Simulation summary

1. bare cubic TaN(100), distorted, surface Ta atom (bonded to 5 N, and to Cl and Mo of the adsorbate; 0.5 Å below the adsorbate-free surface's top heavy atom; one of 2 alike) beside reacted MoOCl4 (split into Cl4Mo (on N and Ta) and O (on Ta)), coverage 0.65 per nm²: r²SCAN+rVV10 (remark: the thin slab distorts; the surface is metastable, as it has a lower form; other products may be lower) shortest Ta–N bond length 2.22 angstrom, maximum bond distance r_max(Ta–N) 2.32 angstrom, tantalum–chlorine bond distance to the adsorbate 2.40 angstrom, tantalum–molybdenum bond distance to the adsorbate 2.73 angstrom